Task: estimate the PET-OMat-S (machine-learned potential) result for GeSiN2O (space group Cm) (-1% (001) biaxial strain) (remark: without LO-TO splitting).
Answer: highest phonon wavenumber at q = 0 (without LO–TO splitting) 964 cm^-1

Task: estimate the PBE+D3(BJ) result for PdSTe (space group P3m1).
Answer: mass per unit volume 7.451 g cm⁻³, mean nearest-neighbour distance 2.545 Å, unit-cell parameter a 3.815 Å, lattice parameter c 4.705 Å and mean Pd-site bond distance (CN = 3) 2.496 Å